DFT results

Crystal, Symmetry, System, Functional, Remark, Result, measured
CsGaSnTe₄, "P4/n, no. 85", temperature: 300, HSE06, -, "lattice thermal conductivity (LTC) along the highest-LTC direction, HSE06-BTE, 300 K 1.57 W/m-K; isotopically pure mean κL at room temperature (HSE06, BTE) 0.68 W/m-K; four-phonon scattering rate normalized to the total rate for heat-carrying phonons at room temperature (BTE at the HSE06 level) 24.1 %; HSE06 BTE mean free path Λ50 at 50% thermal conductivity accumulation at room temperature 7.1 nm; κ_lat (a axis, 300 K, HSE06 BTE) 0.21 W/m-K; lattice thermal conductivity along the b axis at room temperature from the Boltzmann transport equation with HSE06 0.21 W/m-K", -
CuAu-I ordered InGaAs₂, -, temperature: 300, HSE06, -, "lattice thermal conductivity (LTC) along the highest-LTC direction, HSE06-BTE, 300 K 23.32 W/m-K; isotopically pure mean κL at room temperature (HSE06, BTE) 22.29 W/m-K; four-phonon scattering rate normalized to the total rate for heat-carrying phonons at room temperature (BTE at the HSE06 level) 11.0 %; HSE06 BTE mean free path Λ50 at 50% thermal conductivity accumulation at room temperature 240.6 nm; κ_lat (a axis, 300 K, HSE06 BTE) 23.32 W/m-K; lattice thermal conductivity along the b axis at room temperature from the Boltzmann transport equation with HSE06 23.32 W/m-K", "In0.5Ga0.5As (alloy, F-43m): thermal conductivity = 0.05 W/(cm K) (polycrystal, lattice part, minimum of the alloy series)"
Hf₂TiO₆, "Pbcn, no. 60", temperature: 300, HSE06, -, "lattice thermal conductivity (LTC) along the highest-LTC direction, HSE06-BTE, 300 K 5.00 W/m-K; isotopically pure mean κL at room temperature (HSE06, BTE) 4.29 W/m-K; four-phonon scattering rate normalized to the total rate for heat-carrying phonons at room temperature (BTE at the HSE06 level) 4.5 %; HSE06 BTE mean free path Λ50 at 50% thermal conductivity accumulation at room temperature 29.0 nm; κ_lat (a axis, 300 K, HSE06 BTE) 4.80 W/m-K; lattice thermal conductivity along the b axis at room temperature from the Boltzmann transport equation with HSE06 3.01 W/m-K", -
half-Heusler ScNiSb, F-43m, -, HSE06, -, "lattice thermal conductivity (LTC) along the highest-LTC direction, HSE06-BTE, 300 K 14.43 W/m-K", -
ZnMn₂WN₄, "I4̄2m, no. 121", temperature: 300, HSE06, without scattering by spins, "lattice thermal conductivity (LTC) along the highest-LTC direction, HSE06-BTE, 300 K 32.46 W/m-K; isotopically pure mean κL at room temperature (HSE06, BTE) 31.66 W/m-K; κ_lat (a axis, 300 K, HSE06 BTE) 32.46 W/m-K; lattice thermal conductivity along the b axis at room temperature from the Boltzmann transport equation with HSE06 32.46 W/m-K; lattice thermal cond. κ_latt ∥ c (T = 300 K, HSE06, Boltzmann eq.) 26.42 W/m-K", -
CuPd₃O₄, "Pmna, no. 53", temperature: 300, HSE06, without scattering by spins, "lattice thermal conductivity (LTC) along the highest-LTC direction, HSE06-BTE, 300 K 76.80 W/m-K; isotopically pure mean κL at room temperature (HSE06, BTE) 80.09 W/m-K; κ_lat (a axis, 300 K, HSE06 BTE) 76.80 W/m-K; lattice thermal conductivity along the b axis at room temperature from the Boltzmann transport equation with HSE06 67.18 W/m-K; lattice thermal cond. κ_latt ∥ c (T = 300 K, HSE06, Boltzmann eq.) 75.40 W/m-K", -
HfZrTa₂O₉, "Pm, no. 6", temperature: 300, HSE06, -, "lattice thermal conductivity (LTC) along the highest-LTC direction, HSE06-BTE, 300 K 11.24 W/m-K; isotopically pure mean κL at room temperature (HSE06, BTE) 7.28 W/m-K; four-phonon scattering rate normalized to the total rate for heat-carrying phonons at room temperature (BTE at the HSE06 level) 10.1 %; HSE06 BTE mean free path Λ50 at 50% thermal conductivity accumulation at room temperature 17.2 nm; κ_lat (a axis, 300 K, HSE06 BTE) 2.37 W/m-K; lattice thermal conductivity along the b axis at room temperature from the Boltzmann transport equation with HSE06 8.19 W/m-K", -
Ag₂V₂Te₃, "P6₃/mmc, no. 194", temperature: 300, HSE06, without scattering by spins, "lattice thermal conductivity (LTC) along the highest-LTC direction, HSE06-BTE, 300 K 1.10 W/m-K; isotopically pure mean κL at room temperature (HSE06, BTE) 0.93 W/m-K; κ_lat (a axis, 300 K, HSE06 BTE) 0.84 W/m-K; lattice thermal conductivity along the b axis at room temperature from the Boltzmann transport equation with HSE06 0.84 W/m-K; lattice thermal cond. κ_latt ∥ c (T = 300 K, HSE06, Boltzmann eq.) 1.10 W/m-K", -
Li₂VO₂F, "P3̄m1, no. 164", temperature: 300, HSE06, without scattering by spins, "lattice thermal conductivity (LTC) along the highest-LTC direction, HSE06-BTE, 300 K 8.13 W/m-K; isotopically pure mean κL at room temperature (HSE06, BTE) 6.34 W/m-K; κ_lat (a axis, 300 K, HSE06 BTE) 7.77 W/m-K; lattice thermal conductivity along the b axis at room temperature from the Boltzmann transport equation with HSE06 8.13 W/m-K; lattice thermal cond. κ_latt ∥ c (T = 300 K, HSE06, Boltzmann eq.) 3.07 W/m-K", -
PbTa₂O₆, "Pnma, no. 62", temperature: 300, HSE06, -, "lattice thermal conductivity (LTC) along the highest-LTC direction, HSE06-BTE, 300 K 3.76 W/m-K; isotopically pure mean κL at room temperature (HSE06, BTE) 2.32 W/m-K; four-phonon scattering rate normalized to the total rate for heat-carrying phonons at room temperature (BTE at the HSE06 level) 11.1 %; HSE06 BTE mean free path Λ50 at 50% thermal conductivity accumulation at room temperature 3.5 nm; κ_lat (a axis, 300 K, HSE06 BTE) 1.73 W/m-K; lattice thermal conductivity along the b axis at room temperature from the Boltzmann transport equation with HSE06 3.76 W/m-K", -
ZnAlON, "R3m, no. 160", "temperature: 300, grain: 20", HSE06, -, "lattice thermal conductivity (LTC) along the highest-LTC direction, HSE06-BTE, 300 K 55.80 W/m-K; isotopically pure mean κL at room temperature (HSE06, BTE) 56.56 W/m-K; four-phonon scattering rate normalized to the total rate for heat-carrying phonons at room temperature (BTE at the HSE06 level) 4.8 %; HSE06 BTE mean free path Λ50 at 50% thermal conductivity accumulation at room temperature 95.4 nm; κ_lat (a axis, 300 K, HSE06 BTE) 55.80 W/m-K; lattice thermal conductivity along the b axis at room temperature from the Boltzmann transport equation with HSE06 55.80 W/m-K", -
zircon-type ZrSiO₄, -, temperature: 300, HSE06, -, "lattice thermal conductivity (LTC) along the highest-LTC direction, HSE06-BTE, 300 K 23.76 W/m-K; isotopically pure mean κL at room temperature (HSE06, BTE) 21.27 W/m-K; four-phonon scattering rate normalized to the total rate for heat-carrying phonons at room temperature (BTE at the HSE06 level) 4.0 %; HSE06 BTE mean free path Λ50 at 50% thermal conductivity accumulation at room temperature 50.5 nm; κ_lat (a axis, 300 K, HSE06 BTE) 19.42 W/m-K; lattice thermal conductivity along the b axis at room temperature from the Boltzmann transport equation with HSE06 19.42 W/m-K", "thermal conductivity = 0.0401 W/(cm K) (zircon, single crystal, in the basal plane, 318.7 K, natural crystal with some impurity)"